Relaxed structures from a DFT study of In on Zn's site at the Se core of the 30° Shockley partial in ZnSe (F-43m)

They can include metastable forms and reference structures, such as a clean host or a free molecule. Learned potentials proposed many of the starting structures, and made any amorphous part.

The defect in the dipole's cell (InSe288Zn287, charge +2, net moment 1 μB), relaxed in r2SCAN:
576
Lattice="21.4935 -19.6491 0.9503 20.2659 19.6491 -1.1305 0 0 16.0278" pbc="T T T"
Zn 27.235 10.242 -0.517
Se 27.233 12.678 -0.475
Se 15.682 6.1 -0.388
Se 22.661 6.13 -0.351
Zn 24.954 6.969 -0.411
Se 17.983 9.377 -0.38
Se 24.934 9.409 -0.427
Zn 13.331 10.179 -0.445
Zn 20.297 10.201 -0.375
Se 13.356 12.651 -0.438
Se 20.309 12.655 -0.352
Zn 15.687 13.456 -0.364
Zn 22.621 13.487 -0.381
Zn 22.726 3.686 -0.27
Zn 18 6.921 -0.35
Se 22.656 15.939 -0.311
Zn 18.073 16.754 -0.268
Se 25.248 -0.423 -0.07
Zn 20.635 0.408 -0.081
Zn 27.493 0.463 -0.093
Zn 13.831 0.391 -0.043
Zn 18.478 -2.874 0.093
Zn 25.43 -2.88 0.12
Se 16.189 -3.711 0.167
Se 30.206 -3.628 0.23
Zn 30.187 -6.129 0.32
Zn 11.622 -3.058 0.34
Se 13.941 -7.014 0.368
Zn 9.286 -6.19 0.554
Se 9.289 -3.75 0.631
Zn 32.558 -2.918 0.574
Se 37.233 -3.728 0.661
Zn 4.702 -2.876 0.766
Se 39.693 -0.433 0.806
Se 4.778 -0.418 0.884
Se 32.772 -0.423 0.858
Zn 37.413 0.409 0.858
Zn 2.507 0.434 0.958
In 9.575 0.271 1.058
Se 37.58 2.857 1.061
Zn 5.089 3.698 1.189
Zn 33.082 3.787 1.206
Se 9.839 2.881 1.302
Se 33.065 6.202 1.277
Zn 30.744 0.665 1.404
Zn 7.501 6.912 1.373
Se 30.753 3.03 1.454
Se 12.171 6.064 1.519
Zn 28.41 7.022 1.462
Se 28.406 9.448 1.475
Zn 26.074 13.48 1.544
Zn 12.267 3.591 1.579
Se 26.129 6.157 1.589
Zn 14.497 6.898 1.606
Se 14.494 9.364 1.567
Se 21.462 9.39 1.626
Zn 16.817 10.183 1.621
Zn 23.768 10.217 1.584
Se 16.839 12.645 1.64
Se 23.766 12.661 1.613
Se 16.952 2.845 1.712
Se 23.898 2.857 1.743
Zn 19.256 3.669 1.739
Zn 26.161 3.723 1.662
Se 19.182 6.119 1.66
Zn 21.488 6.942 1.651
Zn 19.159 13.471 1.657
Se 19.208 15.928 1.728
Zn 21.528 16.772 1.708
Se 21.795 -0.42 1.939
Se 28.709 -0.409 1.936
Zn 17.185 0.404 1.925
Zn 24.074 0.416 1.918
Se 14.91 -0.442 1.985
Se 24.24 -16.767 2.103
Zn 19.634 -15.947 2.134
Se 19.641 -3.687 2.108
Se 26.64 -3.672 2.145
Zn 21.941 -2.871 2.087
Se 19.698 -13.498 2.21
Se 26.65 -13.497 2.211
Zn 22.017 -12.67 2.185
Se 22.039 -10.215 2.21
Zn 24.357 -9.403 2.219
Se 17.393 -6.957 2.245
Se 24.354 -6.941 2.189
Zn 19.699 -6.138 2.186
Zn 26.673 -6.144 2.231
Zn 15.016 -2.892 2.158
Zn 28.963 -2.895 2.19
Zn 15.125 -12.662 2.302
Se 29.016 -10.258 2.301
Se 15.111 -10.231 2.349
Zn 17.419 -9.402 2.258
Se 31.355 -6.957 2.342
Zn 31.337 -9.442 2.39
Zn 12.768 -6.202 2.37
Se 12.751 -3.773 2.352
Zn 10.458 -9.408 2.49
Se 10.448 -6.977 2.543
Zn 33.691 -6.184 2.511
Se 33.737 -3.705 2.579
Se 5.813 -3.731 2.748
Zn 8.117 -2.924 2.654
Zn 36.09 -2.909 2.669
Se 36.239 -0.442 2.849
Zn 40.848 0.415 2.823
Zn 5.943 0.403 2.88
Zn 33.995 0.456 2.883
Se 8.153 -0.525 3.009
Se 1.373 -0.418 2.955
Zn 36.476 3.708 3.079
Se 6.263 2.848 3.178
Se 34.151 2.883 3.188
Zn 31.909 7.017 3.297
Zn 8.642 3.547 3.38
Se 8.671 6.046 3.377
Zn 29.554 3.823 3.473
Se 29.589 6.232 3.452
Zn 10.991 6.891 3.506
Se 11.004 9.371 3.457
Zn 27.237 10.249 3.492
Se 27.237 12.683 3.532
Se 13.446 2.805 3.623
Se 15.69 6.106 3.619
Zn 24.955 6.971 3.597
Se 17.988 9.382 3.627
Se 24.937 9.412 3.58
Zn 13.33 10.18 3.562
Zn 20.302 10.206 3.632
Se 13.356 12.653 3.569
Zn 15.687 13.458 3.644
Zn 22.626 13.491 3.626
Se 27.333 2.889 3.672
Zn 15.753 3.649 3.696
Zn 22.725 3.686 3.738
Se 22.662 6.132 3.657
Zn 18.006 6.926 3.657
Se 20.313 12.659 3.655
Se 22.663 15.943 3.698
Zn 18.075 16.755 3.742
Se 11.444 -0.512 3.829
Se 20.437 2.853 3.758
Se 18.335 -0.421 3.946
Se 25.249 -0.422 3.941
Zn 20.62 0.409 3.926
Zn 27.494 0.465 3.916
Zn 13.669 0.341 3.96
Se 20.764 -16.781 4.128
Zn 23.088 -15.942 4.109
Se 23.123 -3.681 4.105
Zn 18.464 -2.869 4.101
Zn 25.431 -2.879 4.128
Se 23.166 -13.488 4.183
Zn 18.563 -12.67 4.223
Zn 25.49 -12.671 4.208
Se 25.526 -10.21 4.225
Zn 20.882 -9.402 4.216
Se 20.865 -6.948 4.193
Se 27.864 -6.937 4.246
Zn 16.225 -6.139 4.249
Zn 23.176 -6.139 4.186
Se 16.171 -3.693 4.175
Se 30.207 -3.627 4.236
Se 16.247 -13.5 4.294
Se 18.569 -10.222 4.256
Zn 27.853 -9.413 4.285
Zn 30.188 -6.128 4.325
Zn 11.561 -2.864 4.334
Zn 13.948 -9.415 4.359
Se 13.928 -6.981 4.37
Se 11.627 -10.205 4.478
Zn 9.286 -6.158 4.566
Se 9.276 -3.733 4.639
Zn 32.559 -2.918 4.58
Se 37.234 -3.726 4.669
Zn 4.709 -2.863 4.774
Se 39.696 -0.433 4.82
Se 4.803 -0.406 4.897
Se 32.772 -0.422 4.864
Zn 37.415 0.407 4.867
Zn 2.527 0.432 4.967
Se 37.583 2.854 5.069
Zn 5.089 3.698 5.169
Zn 33.083 3.791 5.212
Se 33.066 6.208 5.283
Zn 7.497 6.936 5.344
Zn 30.746 0.669 5.411
Se 9.9 2.779 5.399
Se 30.754 3.033 5.46
Se 12.186 6.1 5.528
Zn 28.41 7.026 5.469
Se 28.407 9.453 5.483
Zn 26.088 13.509 5.546
Zn 12.212 3.634 5.568
Se 26.129 6.159 5.597
Zn 14.509 6.914 5.61
Se 14.502 9.378 5.574
Se 21.468 9.397 5.633
Zn 16.824 10.191 5.628
Zn 23.774 10.229 5.59
Se 16.844 12.652 5.647
Se 23.78 12.676 5.619
Zn 10.266 0.306 5.743
Se 16.953 2.851 5.723
Zn 19.256 3.672 5.748
Zn 26.159 3.724 5.67
Se 19.186 6.123 5.669
Zn 21.491 6.948 5.659
Zn 19.166 13.476 5.664
Se 19.217 15.933 5.737
Zn 21.537 16.776 5.716
Se 23.896 2.858 5.751
Se 21.783 -0.419 5.947
Se 28.712 -0.408 5.943
Zn 17.154 0.405 5.926
Zn 24.064 0.415 5.926
Se 14.875 -0.426 5.978
Se 24.241 -16.765 6.103
Zn 19.636 -15.949 6.141
Se 19.632 -3.684 6.114
Zn 21.934 -2.87 6.094
Se 19.701 -13.499 6.216
Se 26.651 -13.492 6.206
Zn 22.02 -12.671 6.192
Se 22.043 -10.216 6.216
Zn 24.361 -9.403 6.225
Se 24.358 -6.942 6.195
Zn 19.696 -6.135 6.193
Zn 26.676 -6.143 6.236
Se 26.643 -3.671 6.151
Zn 14.991 -2.87 6.169
Zn 28.966 -2.894 6.196
Zn 15.123 -12.648 6.308
Se 29.015 -10.241 6.295
Zn 17.417 -9.395 6.264
Se 31.356 -6.953 6.348
Se 17.388 -6.95 6.251
Se 12.714 -3.721 6.323
Se 15.106 -10.214 6.354
Zn 31.339 -9.437 6.395
Zn 12.754 -6.154 6.369
Zn 10.459 -9.4 6.496
Se 10.448 -6.97 6.548
Zn 33.693 -6.182 6.518
Se 33.738 -3.703 6.586
Zn 8.15 -2.859 6.667
Zn 36.091 -2.908 6.676
Se 5.844 -3.696 6.754
Zn 40.861 0.415 6.833
Se 8.21 -0.421 6.892
Se 36.238 -0.441 6.856
Zn 5.968 0.471 6.881
Zn 33.994 0.457 6.889
Se 1.391 -0.413 6.968
Zn 36.477 3.707 7.083
Se 6.265 2.903 7.173
Se 34.152 2.883 7.193
Zn 8.645 3.669 7.304
Zn 31.911 7.021 7.304
Se 8.659 6.132 7.364
Zn 29.555 3.826 7.479
Se 29.59 6.235 7.459
Zn 10.997 6.91 7.511
Se 11.009 9.387 7.466
Zn 27.238 10.255 7.498
Se 27.237 12.692 7.538
Se 13.446 2.844 7.616
Se 15.693 6.118 7.628
Zn 24.955 6.974 7.604
Se 17.991 9.387 7.635
Se 24.938 9.416 7.587
Zn 13.335 10.187 7.571
Zn 20.306 10.211 7.639
Se 13.36 12.658 7.577
Zn 22.634 13.499 7.632
Se 27.334 2.89 7.678
Zn 15.759 3.665 7.704
Zn 22.722 3.686 7.746
Se 22.662 6.132 7.665
Zn 18.009 6.932 7.666
Se 20.32 12.665 7.662
Zn 15.691 13.461 7.651
Se 22.68 15.952 7.706
Zn 18.077 16.756 7.748
Se 20.433 2.852 7.767
Se 11.468 -0.452 7.933
Se 25.25 -0.423 7.943
Zn 20.6 0.406 7.933
Zn 27.494 0.465 7.92
Se 18.308 -0.418 7.954
Zn 13.71 0.418 7.962
Se 20.769 -16.781 8.135
Zn 23.094 -15.943 8.112
Se 23.124 -3.683 8.107
Zn 18.452 -2.866 8.107
Zn 25.432 -2.88 8.133
Se 23.17 -13.489 8.19
Zn 18.565 -12.671 8.228
Zn 25.496 -12.673 8.21
Se 25.528 -10.211 8.232
Zn 20.885 -9.403 8.22
Se 20.868 -6.95 8.195
Zn 23.179 -6.14 8.191
Se 16.154 -3.687 8.179
Se 30.208 -3.626 8.243
Se 16.249 -13.501 8.294
Se 18.572 -10.223 8.257
Zn 27.853 -9.41 8.288
Se 27.865 -6.934 8.252
Zn 16.219 -6.134 8.253
Zn 30.189 -6.126 8.332
Zn 11.543 -2.858 8.312
Zn 13.942 -9.391 8.363
Se 13.913 -6.951 8.371
Se 11.628 -10.201 8.483
Zn 9.286 -6.158 8.565
Se 9.276 -3.723 8.642
Zn 32.559 -2.916 8.587
Se 37.237 -3.724 8.676
Zn 4.728 -2.849 8.774
Se 39.697 -0.432 8.824
Se 4.85 -0.391 8.902
Se 32.772 -0.421 8.871
Zn 9.419 0.401 8.946
Zn 37.416 0.409 8.873
Zn 2.558 0.431 8.977
Se 37.584 2.856 9.074
Zn 5.087 3.705 9.172
Zn 33.083 3.789 9.218
Se 9.794 2.829 9.328
Se 33.066 6.205 9.288
Zn 30.745 0.667 9.416
Zn 7.488 6.957 9.353
Se 30.754 3.032 9.466
Se 12.163 6.063 9.533
Zn 28.411 7.027 9.475
Se 28.408 9.454 9.488
Zn 12.167 3.579 9.554
Se 26.13 6.16 9.603
Zn 14.487 6.894 9.617
Se 14.495 9.364 9.582
Se 21.467 9.396 9.641
Zn 16.817 10.184 9.635
Zn 23.773 10.23 9.597
Se 23.781 12.678 9.627
Zn 26.089 13.511 9.554
Se 16.944 2.844 9.732
Zn 26.16 3.724 9.675
Se 19.182 6.118 9.677
Zn 21.488 6.946 9.666
Se 16.843 12.647 9.654
Zn 19.164 13.473 9.67
Se 19.218 15.931 9.742
Zn 21.539 16.775 9.719
Se 23.897 2.857 9.757
Zn 19.251 3.667 9.758
Se 21.789 -0.423 9.941
Se 28.71 -0.409 9.949
Zn 17.127 0.398 9.943
Zn 24.069 0.415 9.927
Se 14.83 -0.43 10.005
Se 24.244 -16.764 10.11
Zn 19.638 -15.949 10.146
Se 19.635 -3.689 10.11
Zn 21.936 -2.873 10.097
Se 19.702 -13.499 10.223
Se 26.649 -13.486 10.218
Zn 22.021 -12.671 10.197
Se 22.044 -10.217 10.223
Zn 24.362 -9.404 10.232
Se 17.392 -6.956 10.246
Se 24.358 -6.943 10.202
Zn 19.698 -6.139 10.194
Zn 26.675 -6.144 10.243
Se 26.642 -3.672 10.157
Zn 14.984 -2.879 10.179
Zn 28.965 -2.895 10.203
Zn 15.124 -12.656 10.307
Se 15.11 -10.223 10.342
Se 29.012 -10.224 10.306
Zn 17.421 -9.401 10.265
Se 12.683 -3.679 10.343
Zn 31.339 -9.431 10.404
Se 31.357 -6.948 10.357
Zn 12.744 -6.128 10.377
Zn 10.461 -9.4 10.501
Zn 33.694 -6.18 10.525
Se 10.446 -6.966 10.551
Se 33.738 -3.701 10.593
Zn 8.172 -2.892 10.682
Zn 36.091 -2.907 10.683
Se 5.853 -3.689 10.764
Zn 40.861 0.416 10.835
Se 8.282 -0.435 10.909
Se 36.238 -0.44 10.861
Zn 5.999 0.438 10.919
Zn 33.993 0.457 10.896
Se 1.391 -0.415 10.963
Zn 36.477 3.708 11.09
Se 6.244 2.882 11.184
Se 34.151 2.883 11.2
Zn 8.595 3.676 11.289
Zn 31.909 7.013 11.309
Se 8.649 6.134 11.369
Zn 29.554 3.822 11.485
Se 29.588 6.231 11.464
Zn 10.992 6.901 11.514
Se 11.006 9.379 11.472
Zn 27.233 10.244 11.504
Se 27.229 12.68 11.546
Se 13.405 2.796 11.614
Se 15.676 6.095 11.634
Zn 24.953 6.97 11.61
Se 17.984 9.376 11.641
Se 24.933 9.411 11.594
Zn 13.332 10.183 11.576
Zn 20.299 10.203 11.645
Se 13.358 12.654 11.583
Zn 22.628 13.492 11.639
Se 27.333 2.888 11.684
Zn 15.731 3.637 11.708
Se 22.661 6.13 11.671
Zn 17.995 6.919 11.671
Se 20.315 12.658 11.669
Zn 15.688 13.458 11.657
Se 22.672 15.946 11.712
Se 20.437 2.85 11.772
Zn 22.725 3.685 11.752
Zn 18.075 16.755 11.752
Se 18.338 -0.428 11.937
Se 25.248 -0.424 11.949
Zn 20.622 0.405 11.927
Zn 27.493 0.463 11.927
Zn 13.7 0.384 12.018
Se 20.769 -16.78 12.142
Zn 23.094 -15.943 12.118
Se 23.123 -3.684 12.113
Zn 18.464 -2.876 12.105
Zn 25.431 -2.882 12.14
Se 23.169 -13.489 12.198
Zn 18.564 -12.672 12.234
Zn 25.493 -12.671 12.22
Se 25.526 -10.21 12.242
Zn 20.884 -9.404 12.227
Se 20.865 -6.951 12.201
Zn 23.177 -6.142 12.198
Se 16.17 -3.706 12.168
Se 16.247 -13.5 12.299
Se 18.57 -10.223 12.264
Zn 27.851 -9.406 12.302
Se 13.927 -6.99 12.343
Se 27.864 -6.932 12.262
Zn 16.227 -6.152 12.252
Zn 30.188 -6.125 12.341
Se 30.207 -3.625 12.251
Zn 13.948 -9.424 12.352
Zn 11.583 -3.004 12.435
Se 11.626 -10.21 12.487
Zn 9.28 -6.193 12.578
Zn 32.559 -2.916 12.595
Se 9.275 -3.758 12.663
Se 37.234 -3.726 12.682
Se 11.578 -0.597 12.711
Zn 4.718 -2.862 12.785
Se 39.694 -0.432 12.825
Se 4.827 -0.403 12.905
Se 32.772 -0.422 12.878
Zn 9.398 0.435 12.928
Zn 37.414 0.41 12.878
Zn 2.539 0.431 12.976
Se 37.583 2.857 13.082
Zn 5.076 3.701 13.187
Zn 33.082 3.788 13.225
Se 9.785 2.838 13.307
Se 33.065 6.203 13.295
Zn 30.744 0.666 13.424
Zn 7.486 6.949 13.367
Se 30.753 3.031 13.473
Se 12.161 6.053 13.538
Zn 28.408 7.017 13.482
Se 28.402 9.443 13.494
Zn 12.174 3.573 13.566
Se 26.127 6.155 13.609
Zn 14.486 6.889 13.624
Se 14.492 9.358 13.588
Se 21.463 9.393 13.647
Zn 16.814 10.179 13.641
Zn 23.77 10.223 13.605
Se 23.774 12.671 13.635
Zn 26.081 13.496 13.565
Se 16.951 2.84 13.73
Zn 26.16 3.72 13.683
Se 19.18 6.119 13.681
Zn 21.487 6.944 13.672
Se 16.839 12.642 13.66
Zn 19.159 13.47 13.676
Se 19.209 15.928 13.748
Zn 21.528 16.772 13.725
Se 23.897 2.855 13.763
Zn 19.254 3.67 13.76
Se 21.789 -0.422 13.95
Zn 17.221 0.4 13.942
Zn 24.069 0.413 13.935
Se 14.96 -0.457 13.994
Se 28.709 -0.409 13.956
Se 24.236 -16.767 14.121
Se 19.636 -3.688 14.118
Zn 21.937 -2.872 14.103
Zn 19.637 -15.948 14.154
Se 19.7 -13.498 14.23
Se 26.647 -13.492 14.227
Zn 22.02 -12.671 14.206
Se 22.042 -10.216 14.231
Zn 24.36 -9.404 14.242
Se 24.356 -6.943 14.211
Zn 19.696 -6.139 14.202
Se 26.641 -3.673 14.166
Zn 15.032 -2.908 14.187
Zn 28.963 -2.895 14.211
Zn 15.123 -12.657 14.315
Se 29.011 -10.232 14.317
Zn 17.417 -9.404 14.273
Se 17.389 -6.959 14.255
Zn 26.674 -6.146 14.255
Se 15.105 -10.224 14.352
Zn 31.339 -9.437 14.411
Se 31.355 -6.952 14.364
Zn 12.786 -6.274 14.386
Se 12.788 -3.858 14.364
Zn 10.456 -9.424 14.51
Zn 33.692 -6.182 14.532
Se 10.449 -6.994 14.56
Se 33.737 -3.703 14.6
Zn 8.152 -2.914 14.688
Zn 36.09 -2.908 14.689
Se 5.838 -3.707 14.773
Zn 40.85 0.416 14.839
Se 8.188 -0.447 14.859
Se 36.238 -0.441 14.868
Zn 5.925 0.436 14.941
Zn 33.993 0.456 14.903
Se 1.377 -0.416 14.965
Zn 36.475 3.708 15.097
Se 6.234 2.874 15.199
Se 34.15 2.883 15.207
Zn 8.582 3.658 15.279
Zn 31.908 7.009 15.319
Se 8.652 6.113 15.382
Zn 29.554 3.819 15.494
Se 29.587 6.228 15.473
Zn 10.996 6.893 15.521
Se 11.005 9.371 15.479
Se 13.432 2.797 15.619
Se 27.333 2.887 15.692
Zn 15.753 3.645 15.711
Se 20.438 2.852 15.777
Se 11.649 -0.673 15.854
Se 18.354 -0.425 15.969
Zn 23.092 -15.942 16.133
Se 23.121 -3.682 16.121
Se 20.766 -16.781 16.15
Se 23.168 -13.489 16.206
Zn 18.562 -12.671 16.242
Zn 25.494 -12.676 16.233
Zn 20.881 -9.403 16.234
Se 20.863 -6.949 16.21
Zn 23.175 -6.14 16.205
Se 16.245 -13.5 16.309
Se 18.567 -10.222 16.273
Se 25.526 -10.214 16.251
Zn 27.854 -9.419 16.318
Se 27.864 -6.941 16.272
Zn 16.233 -6.157 16.269
Zn 13.954 -9.443 16.38
Se 11.627 -10.215 16.499
